Relaxed structures from a DFT study of a Si vacancy near the interface of SiO2 on Si(111)

They can include metastable forms and reference structures, such as a clean host or a free molecule. Learned potentials proposed many of the starting structures, and made any amorphous part.

A periodic cell (H6O85Si181, charge -2), relaxed in HSE06:
272
Lattice="11.5491 0 0 0 13.3358 0 -0.2515 0.7446 30.4363" pbc="T T T"
H 4.664 3.144 0.315
Si 9.328 3.572 0.517
Si 1.761 10.075 0.624
Si 7.522 0.178 0.704
Si 11.363 0.227 0.696
Si 9.548 10.216 0.702
Si 5.549 10.34 0.705
Si 3.718 6.839 0.775
Si 11.536 6.788 0.761
Si 7.566 6.808 0.872
Si 3.551 0.314 1.016
Si 1.776 3.317 0.997
Si 1.718 12.271 1.344
Si 11.193 2.493 1.395
Si 7.536 9.144 1.359
Si 7.537 2.417 1.495
Si 5.431 3.448 1.545
Si 9.552 5.732 1.481
Si 11.428 9.024 1.508
Si 3.712 9.09 1.492
Si 9.47 12.436 1.496
Si 1.867 5.635 1.567
Si 5.572 12.525 1.562
Si 5.631 5.782 1.668
Si 2.404 1.692 2.736
Si 4.284 2.759 3.538
Si 0.179 2.482 3.71
Si 1.925 12.671 3.673
Si 7.844 2.456 3.85
Si 9.645 5.81 3.84
Si -0.022 9.197 3.849
Si 3.809 9.211 3.847
Si 7.674 9.212 3.757
Si 9.619 12.517 3.842
Si 1.924 5.818 3.897
Si 5.751 12.526 3.89
Si 5.756 5.935 3.979
Si 5.869 1.421 4.635
Si 9.802 1.403 4.6
Si 0.005 4.667 4.605
Si 7.7 4.717 4.598
Si 1.898 8.061 4.611
Si 9.586 8.067 4.577
Si 5.766 8.16 4.647
Si 7.69 11.41 4.609
Si 0.049 11.469 4.554
Si 3.762 11.46 4.574
Si 3.87 4.759 4.69
Si 1.878 1.382 6.623
Si 9.587 8.062 6.947
Si -0.023 11.434 6.923
Si 3.789 11.439 6.947
Si 5.731 1.381 6.978
Si 9.65 1.37 6.957
Si 0.003 4.69 6.959
Si 3.8 4.684 7.018
Si 7.688 4.723 6.953
Si 1.891 8.058 6.959
Si 5.74 8.094 6.992
Si 7.671 11.382 6.962
Si 0.06 0.317 7.724
Si 3.721 0.343 7.701
Si 7.684 0.28 7.713
Si 1.886 3.49 7.713
Si 5.764 3.608 7.735
Si 9.607 3.603 7.724
Si -0.034 6.929 7.716
Si 3.813 6.932 7.73
Si 7.662 6.953 7.746
Si 1.873 10.286 7.718
Si 5.715 10.319 7.748
Si 9.614 10.292 7.726
Si -0.043 0.263 10.082
Si 3.809 0.286 10.075
Si 7.67 0.261 10.072
Si 1.889 3.6 10.064
Si 5.765 3.606 10.078
Si 9.595 3.613 10.073
Si -0.026 6.945 10.08
Si 3.813 6.941 10.081
Si 7.659 6.951 10.11
Si 1.864 10.268 10.073
Si 5.732 10.3 10.103
Si 9.598 10.286 10.093
Si 3.827 2.522 10.849
Si 3.796 9.168 10.841
Si -0.044 2.491 10.85
Si 7.684 2.479 10.854
Si 1.895 5.816 10.869
Si 5.724 5.818 10.877
Si 9.598 5.841 10.858
Si -0.053 9.153 10.91
Si 7.667 9.186 10.878
Si 1.88 12.484 10.853
Si 5.733 12.517 10.891
Si 9.574 12.502 10.911
Si -0.055 2.493 13.192
Si 3.845 2.548 13.196
Si 7.69 2.47 13.202
Si 1.9 5.824 13.232
Si 5.713 5.805 13.236
Si 9.606 5.846 13.208
Si 3.785 9.161 13.183
Si 7.665 9.18 13.242
Si 1.86 12.453 13.196
Si -0.076 9.141 13.29
Si 5.729 12.502 13.258
Si 9.53 12.496 13.288
Si 1.912 1.38 13.811
Si 7.686 4.704 13.909
Si 5.719 8.053 13.915
Si 5.742 1.413 13.996
Si -0.031 4.709 13.991
Si 1.887 8.04 14.021
Si -0.096 11.381 14.036
Si 3.793 11.365 13.996
Si 9.597 1.392 14.084
Si 3.79 4.734 14.143
Si 9.531 8.027 14.115
Si 7.61 11.369 14.143
Si 1.946 1.352 16.092
Si 7.702 4.665 16.225
Si 5.701 8.043 16.233
Si 5.734 1.416 16.341
Si -0.01 4.713 16.339
Si 3.747 11.344 16.345
Si 1.888 8.04 16.377
Si 11.382 11.368 16.398
Si 9.617 1.406 16.48
Si 9.477 7.962 16.522
Si 3.783 4.737 16.586
Si 7.546 11.339 16.561
Si 0.087 13.628 17.034
Si 3.813 13.587 17
Si 1.826 3.456 17.122
Si 5.806 3.646 17.132
Si 7.446 6.791 17.147
Si -0.035 6.927 17.145
Si 1.771 10.276 17.077
Si 9.623 3.677 17.204
Si 5.563 10.152 17.249
Si 7.621 13.64 17.158
Si 3.859 7.05 17.271
Si 9.481 10.192 17.293
H 3.764 13.622 18.48
O 0.57 0.461 18.616
O 1.539 3.003 18.707
O 6.128 3.877 18.747
O 6.894 6.463 18.699
O 1.652 10.3 18.714
O 7.437 0.493 18.791
O 9.729 3.903 18.848
O 4.143 7.432 18.881
O 5.263 9.835 18.868
O 9.497 10.053 18.951
Si 1.222 1.636 19.515
Si 0.178 6.804 19.47
Si 6.55 5.167 19.637
Si 4.554 8.71 19.824
H 1.219 5.822 19.852
O 10.273 6.251 20.03
O 0.62 8.263 20.086
Si 1.628 9.541 20.128
O 2.569 1.115 20.241
Si 9.521 4.809 20.181
O 7.935 11.716 20.244
Si 8.028 13.323 20.186
O 9.563 13.78 20.322
O 7.93 4.909 20.436
Si 8.88 10.414 20.396
O 3.159 9.18 20.496
O 0.158 1.889 20.701
O 5.308 5.338 20.682
O 7.988 9.233 21.037
O 5.543 8.455 21.108
O 1.124 10.604 21.226
O 7.241 0.648 21.404
Si 10.672 0.869 21.405
O 10.06 10.696 21.441
O 4.774 1.43 21.549
O 10.118 4.121 21.496
Si 3.176 1.484 21.681
O -0.124 12.871 21.9
Si 6.72 9.108 22.035
Si -0.105 11.261 22.017
O 2.687 2.966 22.126
Si 5.172 5.467 22.292
Si 6.027 0.899 22.404
O 10.045 1.739 22.623
O 1.391 6.821 22.591
O 6.304 10.548 22.626
O 6.625 6.027 22.689
Si 10.409 3.312 22.846
O 3.933 6.413 22.777
O 2.671 13.778 22.819
H 0.618 7.246 22.962
O 5.081 4.067 23.099
O 0.393 3.447 23.248
O 5.609 12.909 23.181
O 7.13 8.333 23.416
O 6.48 1.948 23.528
Si 1.957 3.385 23.517
Si 2.539 6.335 23.627
O 0.015 10.827 23.553
Si 6.042 11.534 23.87
Si 7.026 6.836 24.011
O 9.614 3.936 24.084
O 2.416 4.8 24.078
Si 5.905 3.267 24.235
Si 2.27 0.689 24.376
O 2.313 2.278 24.636
O 8.424 6.268 24.619
O 0.759 13.547 24.607
O 7.169 4.035 24.845
O 4.801 11.06 24.775
O 7.317 11.737 24.86
O 2.337 7.144 25.022
Si 0.708 10.586 24.981
O 2.289 10.878 24.969
H 9.859 13.167 24.962
Si 8.614 4.702 25.062
O 5.806 6.587 25.064
O 0.569 9.028 25.323
O 3.308 13.246 25.333
O 4.918 2.952 25.471
Si 3.544 11.663 25.586
Si 11.147 13.098 25.648
O -0.004 11.566 26.049
Si 1.436 7.923 26.122
Si 7.501 11.913 26.47
O 9.098 4.593 26.59
Si 5.734 6.288 26.665
O 11.136 0.715 26.925
O 8.913 11.259 26.92
O 7.419 13.463 26.894
O 0.299 7.112 26.961
Si 5.066 3.301 27.052
O 5.806 4.744 27.122
O 4.348 6.829 27.244
O 7.029 7.082 27.157
O 2.426 8.553 27.232
O 6.333 11.122 27.217
O 3.764 11.452 27.172
O 5.932 2.143 27.744
O 8.514 2.309 27.694
O 3.67 3.367 27.832
O 10.612 9.342 27.821
O 10.915 3.173 27.896
Si 9.371 3.654 27.89
Si 7.291 1.319 27.982
Si 4.993 10.818 28.031
Si 0.002 1.697 28.129
O 1.598 1.864 28.147
O 9.442 7.026 28.113
Si 10.883 7.754 28.11
Si 3.713 8.046 28.077
O 4.8 9.226 28.127
Si 9.302 10.254 28.133
Si 7.953 7.616 28.337
O 8.066 9.223 28.317
Si 2.719 2.701 28.96
O 8.993 4.375 29.282
O 7.311 0.77 29.486
O 11.006 1.02 29.477
O 9.472 11.095 29.487
O 5.104 11.399 29.516
O -0.007 7.557 29.556
O 3.359 7.564 29.556
H 1.539 10.669 29.575
O 7.234 7.19 29.693
O 3.52 1.68 29.92
O 2.044 3.86 29.859

A periodic cell (H6O85Si181, charge +1, net moment 1 μB), relaxed in HSE06:
272
Lattice="11.5491 0 0 0 13.3358 0 -0.2515 0.7446 30.4363" pbc="T T T"
H 4.617 3.113 0.362
Si 9.28 3.605 0.468
Si 11.272 0.181 0.62
Si 1.748 10.039 0.561
Si 7.489 0.188 0.67
Si -0.005 6.749 0.735
Si 3.728 6.821 0.736
Si 9.53 10.182 0.674
Si 5.51 10.359 0.676
Si 7.555 6.818 0.846
Si 3.49 0.258 0.935
Si 1.7 3.305 0.917
Si 11.143 2.447 1.3
Si 7.512 9.156 1.348
Si 1.639 12.253 1.258
Si 7.528 2.42 1.485
Si 9.547 5.742 1.466
Si 11.432 9.001 1.49
Si 3.696 9.083 1.465
Si 9.417 12.399 1.484
Si 5.415 3.449 1.562
Si 1.903 5.616 1.59
Si 5.556 12.556 1.586
Si 5.635 5.784 1.66
Si 2.354 1.651 2.929
Si 0.082 2.527 3.604
Si 4.305 2.771 3.589
Si 1.933 12.578 3.572
Si 7.687 9.209 3.741
Si 7.863 2.506 3.831
Si 9.677 5.821 3.821
Si 0.011 9.215 3.825
Si 3.81 9.23 3.819
Si 9.598 12.52 3.823
Si 1.966 5.836 3.909
Si 5.78 12.553 3.902
Si 5.772 5.965 3.967
Si 9.798 1.391 4.615
Si 0.051 4.693 4.612
Si 7.726 4.758 4.609
Si 1.918 8.088 4.623
Si 9.617 8.09 4.576
Si 7.698 11.398 4.621
Si 0.029 11.498 4.567
Si 3.803 11.484 4.586
Si 5.915 1.437 4.66
Si 3.905 4.786 4.718
Si 5.773 8.19 4.651
Si 9.603 8.072 6.946
Si -0.007 11.42 6.934
Si 5.792 1.415 6.997
Si 9.653 1.402 6.97
Si -0.002 4.71 6.965
Si 3.856 4.725 7.039
Si 7.709 4.747 6.962
Si 1.912 8.068 6.968
Si 5.76 8.11 6.995
Si 3.802 11.422 6.957
Si 7.686 11.392 6.971
Si 1.918 1.399 7.075
Si 7.713 0.282 7.739
Si -0.018 6.952 7.726
Si 1.888 10.289 7.744
Si 9.621 10.296 7.74
Si -0.01 0.277 7.786
Si 3.856 0.296 7.767
Si 1.914 3.626 7.776
Si 5.8 3.632 7.77
Si 9.617 3.624 7.751
Si 3.838 6.966 7.756
Si 7.68 6.972 7.759
Si 5.74 10.325 7.765
Si -0.032 0.272 10.146
Si 3.839 0.293 10.141
Si 7.693 0.275 10.098
Si 1.908 3.622 10.129
Si 5.793 3.626 10.108
Si 9.61 3.631 10.098
Si -0.01 6.956 10.092
Si 3.834 6.958 10.104
Si 7.676 6.967 10.123
Si 1.88 10.275 10.096
Si 5.748 10.31 10.12
Si 9.615 10.295 10.109
Si -0.033 2.51 10.877
Si 3.857 2.541 10.875
Si 7.705 2.491 10.88
Si 1.913 5.848 10.899
Si 5.745 5.838 10.899
Si 9.614 5.859 10.874
Si -0.038 9.163 10.927
Si 3.814 9.183 10.864
Si 7.683 9.199 10.894
Si 1.9 12.487 10.879
Si 5.767 12.519 10.925
Si 9.582 12.503 10.944
Si -0.038 2.506 13.219
Si 7.71 2.483 13.226
Si 3.863 2.563 13.222
Si 9.623 5.859 13.222
Si 3.802 9.175 13.204
Si 1.877 12.465 13.223
Si 1.917 5.84 13.259
Si 5.73 5.82 13.256
Si -0.061 9.152 13.307
Si 7.682 9.193 13.259
Si 5.749 12.513 13.289
Si 9.547 12.507 13.319
Si 1.931 1.394 13.825
Si 7.704 4.719 13.919
Si 5.737 8.068 13.928
Si 5.761 1.426 14.013
Si -0.016 4.725 14.006
Si 1.903 8.057 14.039
Si 3.81 11.378 14.016
Si 9.614 1.404 14.106
Si 9.547 8.039 14.127
Si -0.078 11.39 14.054
Si 3.808 4.75 14.162
Si 7.628 11.377 14.169
Si 1.963 1.365 16.106
Si 7.717 4.676 16.232
Si 5.718 8.058 16.243
Si 5.748 1.428 16.355
Si 0.005 4.73 16.351
Si 1.901 8.053 16.391
Si 3.762 11.358 16.364
Si 11.398 11.379 16.414
Si 9.634 1.419 16.498
Si 9.495 7.968 16.529
Si 3.797 4.75 16.602
Si 7.564 11.351 16.584
Si 0.103 13.64 17.044
Si 3.829 13.601 17.012
Si 1.839 3.47 17.13
Si 5.822 3.658 17.137
Si 7.463 6.802 17.15
Si 1.785 10.289 17.09
Si 9.638 3.692 17.211
Si -0.019 6.94 17.156
Si 7.636 13.654 17.17
Si 3.874 7.064 17.277
Si 5.578 10.165 17.261
Si 9.499 10.195 17.299
H 3.778 13.64 18.491
O 0.592 0.475 18.618
O 1.546 3.019 18.707
O 6.151 3.889 18.745
O 6.912 6.475 18.694
O 1.661 10.313 18.721
O 7.446 0.518 18.794
O 9.74 3.922 18.848
O 4.157 7.445 18.879
O 5.275 9.846 18.871
O 9.522 10.033 18.948
Si 1.236 1.653 19.524
Si 0.194 6.816 19.486
Si 6.567 5.181 19.639
Si 4.564 8.721 19.829
H 1.236 5.832 19.855
O 10.284 6.268 20.031
O 0.633 8.276 20.09
Si 1.639 9.554 20.139
O 2.59 1.139 20.238
Si 9.534 4.826 20.186
O 7.96 11.717 20.196
Si 8.044 13.325 20.181
O 9.574 13.796 20.318
O 7.943 4.926 20.441
Si 8.896 10.415 20.388
O 3.17 9.19 20.497
O 0.17 1.902 20.705
O 5.315 5.356 20.669
O 7.995 9.247 21.035
O 5.553 8.463 21.107
O 1.139 10.617 21.235
O 7.25 0.611 21.413
Si 10.683 0.88 21.405
O 10.071 10.705 21.432
O 10.135 4.134 21.494
O 4.792 1.444 21.554
Si 3.194 1.501 21.682
O -0.116 12.881 21.9
Si 6.725 9.129 22.028
Si -0.098 11.273 22.013
O 2.699 2.978 22.137
Si 5.176 5.486 22.277
Si 6.043 0.904 22.405
O 10.061 1.749 22.626
O 1.389 6.806 22.583
O 6.297 10.572 22.612
O 6.629 6.048 22.678
Si 10.423 3.323 22.841
O 3.936 6.425 22.767
O 2.687 13.789 22.816
H 0.59 7.191 22.941
O 5.091 4.085 23.084
O 5.61 12.938 23.22
O 0.4 3.475 23.261
O 7.131 8.362 23.417
O 6.521 1.971 23.506
Si 1.965 3.4 23.524
Si 2.545 6.339 23.616
O 0.009 10.837 23.553
Si 6.035 11.542 23.864
Si 7.032 6.861 23.993
O 9.611 3.942 24.076
O 2.437 4.809 24.096
Si 5.921 3.279 24.204
Si 2.269 0.7 24.362
O 2.307 2.285 24.645
O 8.427 6.288 24.61
O 0.755 13.556 24.582
O 4.801 11.064 24.782
O 7.161 4.058 24.857
O 7.312 11.719 24.864
H 9.843 13.143 24.901
Si 8.612 4.721 25.035
O 2.348 7.164 25.01
Si 0.701 10.591 24.976
O 2.284 10.867 24.975
O 5.814 6.608 25.055
O 0.549 9.037 25.34
O 3.29 13.25 25.338
O 4.927 2.937 25.438
Si 3.534 11.668 25.572
Si 11.129 13.095 25.591
O -0.008 11.582 26.044
Si 1.443 7.934 26.102
Si 7.497 11.902 26.461
O 9.098 4.608 26.573
Si 5.738 6.29 26.641
O 11.08 0.741 26.861
O 8.912 11.255 26.92
O 7.412 13.454 26.894
Si 5.055 3.296 27.006
O 0.322 7.106 26.961
O 5.765 4.746 27.116
O 4.374 6.864 27.242
O 7.052 7.043 27.157
O 2.425 8.567 27.23
O 6.342 11.116 27.248
O 3.759 11.463 27.168
O 5.904 2.145 27.741
O 8.491 2.319 27.698
O 3.641 3.338 27.788
O 10.629 9.337 27.846
O 10.889 3.179 27.933
Si 9.345 3.669 27.858
Si 7.267 1.323 27.951
Si 4.98 10.84 28.026
Si -0.056 1.681 28.078
O 9.466 7.014 28.141
Si 10.906 7.745 28.097
Si 3.711 8.062 28.064
Si 9.307 10.242 28.113
O 1.546 1.831 28.161
O 4.776 9.255 28.208
Si 7.97 7.599 28.321
O 8.078 9.207 28.318
Si 2.691 2.682 28.892
O 8.956 4.399 29.257
O 10.941 0.969 29.42
O 7.283 0.782 29.473
O 3.339 7.536 29.539
H 1.526 10.665 29.513
O 9.473 11.086 29.481
O 5.076 11.463 29.513
O 0.028 7.533 29.552
O 7.244 7.182 29.686
O 3.488 1.687 29.911
O 2.054 3.836 29.852

A periodic cell (H6O85Si181, charge -3, net moment 1 μB), relaxed in HSE06:
272
Lattice="11.5491 0 0 0 13.3358 0 -0.2515 0.7446 30.4363" pbc="T T T"
Si 9.435 3.63 0.569
Si 7.547 0.226 0.717
Si 9.538 10.28 0.715
Si 5.551 10.373 0.732
Si 11.407 0.322 0.808
Si 3.69 6.948 0.772
Si 11.535 6.916 0.762
Si 1.844 3.456 0.885
Si 7.553 6.855 0.873
Si 1.786 10.411 0.908
Si 3.682 0.423 0.99
Si 5.456 3.538 1.093
Si 7.531 9.181 1.378
Si 7.537 2.487 1.453
Si 11.316 2.55 1.513
Si 9.553 5.816 1.493
Si 3.692 9.184 1.543
Si 11.446 9.155 1.525
Si 9.491 12.493 1.523
Si 1.844 5.738 1.551
Si 5.59 5.822 1.625
Si 5.61 12.55 1.589
Si 1.767 12.624 1.78
Si 3.572 2.453 2.123
Si 7.604 2.462 3.826
Si 7.585 9.186 3.782
Si 0.068 2.384 3.856
Si 1.836 5.769 3.908
Si 5.665 5.833 3.949
Si 9.574 5.81 3.851
Si 11.447 9.148 3.869
Si 3.75 9.168 3.89
Si 5.635 12.522 3.941
Si 9.531 12.505 3.878
Si 1.787 12.75 4.206
Si 3.528 2.406 4.473
Si 9.578 1.429 4.568
Si 11.446 4.618 4.599
Si 7.629 4.699 4.597
Si 1.828 8.017 4.624
Si 9.502 8.048 4.6
Si 7.591 11.394 4.623
Si 11.472 11.376 4.626
Si 5.665 1.416 4.715
Si 5.688 8.07 4.651
Si 3.685 11.396 4.666
Si 3.766 4.72 4.761
Si 2.101 1.317 6.321
Si 9.631 1.363 6.919
Si -0.016 4.671 6.945
Si 5.804 1.346 7.035
Si 7.667 4.696 6.956
Si 1.863 8.037 6.975
Si 9.562 8.034 6.967
Si 5.733 8.055 7.002
Si 3.81 11.359 7.008
Si 7.65 11.36 6.981
Si 11.474 11.375 6.965
Si 3.791 4.743 7.075
Si 0.106 0.317 7.535
Si 1.902 3.452 7.608
Si 3.8 0.283 7.675
Si 5.744 3.594 7.75
Si 9.595 3.582 7.722
Si -0.054 6.9 7.73
Si 1.85 10.259 7.745
Si 7.731 0.245 7.76
Si 7.646 6.916 7.764
Si 3.797 6.962 7.788
Si 5.731 10.263 7.788
Si 9.572 10.254 7.77
Si -0.006 0.274 9.96
Si 1.882 3.547 9.994
Si 3.789 0.275 10.059
Si 5.761 3.593 10.088
Si 9.587 3.593 10.07
Si -0.038 6.922 10.088
Si 3.8 6.934 10.123
Si 7.649 6.928 10.127
Si 1.851 10.242 10.092
Si 5.731 10.263 10.134
Si 9.582 10.263 10.123
Si 7.68 13.573 10.099
Si -0.041 2.468 10.819
Si 3.819 2.506 10.835
Si 1.883 5.768 10.836
Si 1.867 12.471 10.828
Si 7.682 2.462 10.858
Si 5.717 5.801 10.892
Si 9.59 5.817 10.865
Si -0.063 9.126 10.923
Si 3.785 9.155 10.872
Si 7.663 9.158 10.908
Si 5.726 12.496 10.872
Si 9.617 12.5 10.87
Si -0.048 2.471 13.169
Si 3.839 2.533 13.186
Si 7.692 2.452 13.203
Si 1.896 5.788 13.209
Si 5.71 5.787 13.247
Si 9.604 5.824 13.213
Si 3.78 9.147 13.203
Si 1.848 12.441 13.179
Si 5.719 12.489 13.242
Si -0.081 9.116 13.299
Si 7.664 9.157 13.261
Si 9.554 12.488 13.258
Si 1.916 1.359 13.794
Si 7.687 4.683 13.905
Si 5.719 8.033 13.913
Si 5.743 1.397 13.976
Si -0.028 4.68 13.974
Si 1.888 8.007 14.002
Si -0.091 11.359 14.024
Si 3.788 11.353 13.98
Si 9.611 1.375 14.062
Si 3.79 4.713 14.132
Si 9.534 8.001 14.117
Si 7.621 11.36 14.103
Si 1.957 1.336 16.076
Si 7.713 4.649 16.221
Si 5.711 8.027 16.226
Si 5.742 1.405 16.321
Si 0.001 4.689 16.324
Si 3.75 11.333 16.328
Si 1.899 8.019 16.357
Si 11.389 11.354 16.384
Si 9.634 1.394 16.455
Si 9.488 7.943 16.519
Si 7.555 11.329 16.525
Si 3.791 4.724 16.574
Si 1.778 10.257 17.047
Si 0.099 13.613 17.015
Si 3.826 13.574 16.986
Si 1.841 3.438 17.104
Si 5.814 3.633 17.116
Si 7.459 6.777 17.136
Si -0.02 6.905 17.128
Si 7.637 13.627 17.12
Si 9.637 3.66 17.192
Si 5.572 10.142 17.223
Si 3.871 7.037 17.26
Si 9.487 10.179 17.269
H 3.775 13.613 18.467
O 0.569 13.783 18.608
O 1.565 2.983 18.696
O 6.124 3.867 18.74
O 6.909 6.455 18.694
O 1.665 10.279 18.69
O 7.461 0.48 18.758
O 9.746 3.88 18.844
O 4.155 7.423 18.876
O 5.278 9.83 18.852
O 9.492 10.048 18.935
Si 1.223 1.623 19.5
Si 0.191 6.79 19.451
Si 6.561 5.155 19.622
Si 4.566 8.708 19.807
H 1.228 5.814 19.858
O 10.283 6.238 20.019
O 0.631 8.251 20.076
Si 1.639 9.53 20.104
Si 9.531 4.797 20.167
O 7.936 11.712 20.241
Si 8.029 13.318 20.16
O 2.553 1.09 20.255
O 9.559 13.778 20.33
O 7.939 4.892 20.425
Si 8.886 10.414 20.38
O 3.17 9.176 20.484
O 0.155 1.896 20.683
O 5.328 5.337 20.682
O 8.002 9.241 21.047
O 5.552 8.465 21.103
O 1.135 10.603 21.198
O 7.217 0.645 21.363
Si 10.678 0.875 21.396
O 10.073 10.705 21.419
O 10.116 4.124 21.5
O 4.752 1.422 21.567
Si 3.154 1.475 21.691
O -0.108 12.88 21.89
Si 6.727 9.112 22.034
Si -0.09 11.268 21.988
O 2.684 2.967 22.123
Si 5.195 5.467 22.288
Si 6.029 0.9 22.387
O 10.061 1.741 22.625
O 1.426 6.857 22.585
O 6.308 10.546 22.646
O 6.649 6.017 22.699
Si 10.415 3.318 22.847
O 3.963 6.42 22.779
O 2.636 13.789 22.846
H 0.657 7.298 22.945
O 5.097 4.069 23.099
O 0.398 3.464 23.249
O 5.62 12.918 23.185
O 7.14 8.331 23.414
O 6.52 1.957 23.49
Si 1.962 3.401 23.511
O 0.036 10.841 23.528
Si 2.564 6.352 23.62
Si 6.047 11.544 23.878
Si 7.038 6.837 24.017
O 9.627 3.938 24.095
O 2.428 4.816 24.062
Si 5.935 3.26 24.218
Si 2.26 0.718 24.406
O 2.321 2.308 24.644
O 8.43 6.267 24.641
O 0.751 13.598 24.69
O 4.805 11.081 24.791
O 7.187 4.029 24.854
O 7.317 11.76 24.872
O 2.358 7.146 25.025
Si 0.716 10.595 24.958
O 2.292 10.909 24.967
H 9.856 13.179 24.971
Si 8.63 4.7 25.081
O 5.811 6.602 25.068
O 0.59 9.031 25.287
O 3.314 13.272 25.345
O 4.952 2.913 25.447
Si 3.545 11.688 25.595
Si 11.126 13.09 25.689
O -0.017 11.549 26.032
Si 1.454 7.942 26.109
Si 7.505 11.963 26.478
O 9.121 4.587 26.61
Si 5.733 6.291 26.666
O 8.914 11.304 26.925
O 7.443 13.519 26.885
Si 5.064 3.29 27.022
O 0.314 7.153 26.965
O 11.054 13.965 27.024
O 5.789 4.739 27.093
O 7.041 7.058 27.164
O 2.45 8.591 27.202
O 3.757 11.476 27.182
O 4.36 6.842 27.268
O 6.332 11.205 27.25
O 5.909 2.145 27.758
O 8.48 2.36 27.778
O 3.645 3.358 27.753
O 10.608 9.385 27.808
O 10.909 3.123 27.917
Si 9.39 3.671 27.931
Si 7.275 1.339 28.008
O 1.594 1.844 28.026
Si 4.991 10.852 28.042
O 9.452 7.061 28.109
Si 10.889 7.8 28.105
Si 3.729 8.088 28.064
O 4.833 9.253 28.083
Si 9.291 10.284 28.128
Si 0.006 1.654 28.161
Si 7.957 7.637 28.33
O 8.056 9.245 28.269
Si 2.688 2.685 28.87
O 9.09 4.423 29.325
O 7.284 0.752 29.498
O 3.342 7.662 29.55
O 9.442 11.11 29.492
O 5.068 11.4 29.539
O 11.16 1.022 29.581
O -0.006 7.627 29.554
O 1.985 3.865 29.729
O 7.237 7.237 29.691
O 3.456 1.623 29.818
H 1.555 11.276 29.852
H 4.886 4.213 30.071
